First-principles data

With r2SCAN with HSE06 band edges, we obtain for Mg on Sc's site in ScTaO4 (space group Pnc2) (in the growth that favours it most) (remark: further charges may be stable) a formation energy with Fermi level at valence band top (charge +1) of 0.98 eV, a formation energy with Fermi level at valence band top (charge 0) of 1.77 eV and a formation energy with Fermi level at valence band top (charge -1) of 2.74 eV.

With hybrid DFT (HSE06), we obtain for a random mixed crystal of Pt₀.₈₅₇Po₀.₁₄₃S₂ (space group P-3m1) a calculated band gap of 1.26 eV.

With DD-RSH-CAM, we obtain for N vacancy in α-Si3N4 (space group P31c) (site 2a at 0 0 0.29) a transition level above valence band (-2/-3) of 6.05 eV and a transition level below conduction band (-2/-3) of 1.25 eV.

Calculations on a (01-12)-oriented 12R-Cs₂NaCrF₆ surface (Cs-terminated, with F beneath) with r2SCAN+U yield a moment within spheres of topmost atoms (Cr) of 2.40 μB.

Calculations on a nearest-neighbor Y_Ca–Na_Ca pair in alpha-CaF₂ with hybrid DFT (HSE06) yield a transition level above valence band (+1/0) of 0.84 eV and a transition level below conduction band (+1/0) of 8.61 eV.

Calculations on the point defect V_O⁰ in ordered Sn₀.₅Ge₀.₅O₂ (space group Cmmm) (Wyck. 4h, x/a = 0.21, y/b = 0, z/c = 0.5, O-rich chemical potentials) with DFT (r2SCAN) yield a formation energy of 4.17 eV.

With r2SCAN with HSE06 band edges, we obtain for the point defect Cl_O in Ag₂SO₃ (space group P2₁/c) (Wyckoff 4e, x = 0.31, y = 0.69, z = 0.47) (remark: further charges may be stable) a unpaired electrons (charge +1) of 0.00, a unpaired electrons (charge 0) of 1 and a unpaired electrons (charge -1) of 0.00.

With r2SCAN+rVV10, we obtain for a random mixed crystal of Bi₂Te₀.₇₃₃Se₂.₂₆₇ (space group R-3m) a mixing energy of 11.4 meV/atom, an interaction parameter of 0.103 eV per shared site, a density of 7.49 g/cm³ and a volume above Vegard's law of 0.5 %.

With r2SCAN+rVV10 with HSE06 band edges, we obtain for the point defect Li_Cd in ordered CdSe₀.₂₅S₀.₇₅ (space group Pmn2₁) (Wyckoff position 2a (0, 0.16, 0)) (remark: further charges may be stable) a transition level above valence band (0/-1) of 0.32 eV and a transition level below conduction band (0/-1) of 1.72 eV.

With r2SCAN+rVV10 with HSE06 band edges, we obtain for the point defect Ni_W in 3R-WSe₂ a zero phonon line (electron capture at charge 0) of 0.89 eV, a relaxation energy (electron capture at charge 0) of 0.03 eV, an emission peak if radiative (electron capture at charge 0) of 0.86 eV and an emission width at 300 K (electron capture at charge 0) of 0.10 eV.

Calculations on a neutral O vacancy in BaBiNbO6 (space group P-31c) (O-rich) with DFT (r2SCAN) yield a formation energy of 0.99 eV.

Calculations on the point defect V_O⁰ in SrO₂ (space group Pnma) (4c position, (x, y, z) = (0.38, 0.25, 0.91), oxygen-rich environment) with DFT (r2SCAN) yield a unrelaxed formation energy of 1.33 eV and a change of net moment of 0.0 μB.

Calculations on the point defect Se_O in La₄Si₂O₇Se₃ (space group I4₁/amd) (Wyckoff 8e, x = 0, y = 0.25, z = 0.14) with r2SCAN with HSE06 band edges yield a transition level above valence band (0/-2) of 3.10 eV and a transition level below conduction band (0/-2) of 0.23 eV.

With DFT (r2SCAN), we obtain for a (100)-oriented LaAsO surface (space group P2₁/m) (La-terminated, with O beneath) a tensile surface stress averaged over directions of 0.5 N/m.

Calculations on the point defect S_Cl in Hg₂PBrCl (space group C2/m) (in equilibrium with the competing phases the host would decompose into) with r2SCAN+rVV10 with HSE06 band edges yield a formation energy with Fermi level in mid gap of 1.07 eV.

Calculations on the point defect V_Si in BaSi₆ON₈ (space group Imm2) (4d position, fractional coordinates 0, 0.34, 0.46) with hybrid DFT (HSE06) yield a transition level above valence band (-3/-4) of 2.51 eV and a transition level below conduction band (-3/-4) of 3.11 eV.

Calculations on Er on Li's site in Li2Ti6O13 (space group C2/m) with r2SCAN with HSE06 band edges (remark: further charges may be stable) yield a unpaired electrons outside 4f shells (charge +2) of 0.00 and a unpaired electrons outside 4f shells (charge +1) of 1.

With DFT (r2SCAN), we obtain for the (101) surface of LaAu3Si (space group I4mm) (ending in Au over La) a work function of 4.15 eV.

Calculations on the point defect S_O in α-V₂O₅ (space group Pmmn) (Wyckoff 4e, x = 0.25, y = 0.1, z = 0.49) with DD-RSH-CAM (remark: further charges may be stable) yield a transition level above valence band (+4/+1) of 3.07 eV, a transition level below conduction band (+4/+1) of 1.65 eV, a transition level above valence band (+1/0) of 3.30 eV and a transition level below conduction band (+1/0) of 1.41 eV.

With hybrid DFT (HSE06), we obtain for a (010)-oriented CsYP₂O₇ surface (space group P2₁/c) (O-terminated, with O, O and O beneath, from the bulk band edges) an electron affinity of 1.28 eV.

Calculations on a (10-10)-oriented GdRh₃B₂ surface (space group P6/mmm) (GdRh-terminated, with B beneath) with DFT (r2SCAN) yield a work function of 4.11 eV.

With DFT (r2SCAN), we obtain for the (01-12) surface of GaAl(BO3)2 (space group R-3) (ending in half a plane of B2O2 over 2 O, from the bulk band edges) an electron affinity of 2.99 eV.

With hybrid DFT (HSE06), we obtain for BiF₄ (space group I4/mmm) a calculated layer band gap of 2.32 eV.

Calculations on interstitial O in Ca3(PO4)2 (space group R-3m) with r2SCAN with HSE06 band edges (remark: further charges may be stable) yield a zero phonon line (electron capture at charge 0) of 4.11 eV and a relaxation energy (electron capture at charge 0) of 4.00 eV.